ScAl2InO6 (R3) by PBE (remark: doubtful: it includes the strain energy of another functional's geometry) → excess enthalpy over a mechanical mixture of R3 ScIn3O6 and R3 ScAl3O6 16.09 meV/atom